DFT results

crystal	symmetry	case	functional	remark	band gap calculated with r²SCAN+U+V [eV]	expt.
α-MoCl3	-	element: Mo	r²SCAN+U+V (U and V by linear response)	-	4.12	-
rutile FeF2	P42/mnm	element: Fe	r²SCAN+U+V (U and V by linear response)	-	4.34	-
V2F5	P-1	element: V	r²SCAN+U+V (U and V by linear response)	-	3.20	-
SmTbMn2O6	Pmn21	element: Mn	r²SCAN+U+V (U and V by linear response)	4f levels left out	1.17	-
HgCr2S4	Fd-3m	element: Cr	r²SCAN+U+V (U and V by linear response)	-	1.00	optical gap 1.4 eV (spinel, 298 K)
FeOCl	Cm	element: Fe	r²SCAN+U+V (U and V by linear response)	-	2.46	FeOCl (Pmmn): band gap 1.9 eV